Calculated properties

| Formula | Space group | Case | Functional | Result |
|---|---|---|---|---|
| AlTa4Ge | I422 | - | vdW-DF2 | electronic density of states near the Fermi level (within about 0.2 eV) 0.655 states/eV per atom |
| Al4YSr | F-43m | ε_biax = -1% in the (110) plane | HSE06 hybrid DFT | electronic density of states near the Fermi level (within about 0.2 eV) 0.462 states/eV per atom; strain energy per atom 2.134 meV/atom; average in-plane stress (σ_xx + σ_yy)/2 (tensile > 0) -1.574 GPa |